PET-OMAD-S (machine-learned potential) run on B₆N₅Sb (Cm) finished: lowest Γ-point phonon frequency excluding acoustic modes (imaginary reported as negative) = -247.9 cm⁻¹